Calculated properties

- tantalum arsenide (TaAs) (I41md): r²SCAN lattice constant a 3.444 Å, lattice constant c 11.70 Å, density 12.25 g/cm³, mean distance to the nearest neighbour 2.609 Å, mean distance from Ta to its 6 nearest neighbours 2.616 Å [measured: a = 3.435, c = 11.641 Å (body-centered tetragonal)]
- Na2InGaSe4 (I-42m): DFT-LDA (remark: without LO-TO splitting) highest zone-center phonon 266 cm-1
- Al2NP (P3m1), -1% biaxial strain in the (0001) plane: HSE theoretical band gap 0.53 eV
- ZrPdSn (P63/mmc): r²SCAN formation energy -0.71 eV/atom
- YTi2TaO8 (I-4m2): GGA-PBEsol lowest optical phonon at the zone centre (negative if imaginary) 100.0 cm⁻¹, mean electronic relative permittivity 5.216, mean lattice thermal conductivity at 300 K 3.610 W/(m K), lattice thermal conductivity across the c axis at 300 K 3.455 W/(m K), lattice thermal conductivity along the c axis at 300 K 3.919 W/(m K), mean lattice thermal conductivity at 300 K with a single isotope of each element 3.612 W/(m K)
- Ta2NbW5 (P-4m2): GGA-PBEsol volume 16.3 Å³/atom
- NiCuSb2 (P-3m1), -1% biaxial strain in the (11-20) plane: GGA-PBEsol density of states within about 0.2 eV of the Fermi level 0.384 states/eV per atom, mean Fermi velocity 7.321 10⁵ m/s, energy relative to the unstrained cell 1.939 meV/atom, mean in-plane stress, positive in tension -1.780 GPa
- cesium hexafluoroosmate(V) (CsOsF6) (R-3): vdW-DF-cx elastic constant C44 4.48 GPa, largest spin moment on one atom 1.965 μB, Poisson's ratio (Hill average) 0.269, longitudinal speed of sound in a polycrystal 2.227 km/s, transverse speed of sound in a polycrystal 1.252 km/s, elastic Debye temperature 157.8 K
- Sn3H12GaN (R3m): vdW-DF2 (remark: without LO-TO splitting) highest zone-center phonon 1891 cm-1
- MgHgZnS3 (Pmm2): r²SCAN theoretical smallest direct gap 1.485 eV
- vanadium disulfide (VS2) (R-3m), +0.8% biaxial strain in the (0001) plane: rVV10 volume 18.1 Å³/atom
- Hf2TaWS4Se4 (C2/m): rVV10 (remark: without LO-TO splitting) highest zone-center phonon 320 cm-1
- RhPtAl2 (Cmmm): HSE transverse speed of sound in a polycrystal 2.894 km/s, elastic Debye temperature 402.5 K
- Ca2Cu3 (Immm): PET-OMat-S (machine-learned potential) formation energy -0.14 eV/atom
- barium zirconate (BaZrO3) (P63/mmc): GGA-PBEsol density 6.051 g/cm³, mean distance to the nearest neighbour 2.220 Å, lattice constant a 5.973 Å, lattice constant c 14.74 Å, mean distance from the Zr site to its 6 nearest neighbours 2.091 Å [measured: BaZrO3 (cubic perovskite, Pm-3m): density 6.24 g/cm³]
- LaRuNAs (P4/nmm): GGA-PBEsol bulk modulus 155 GPa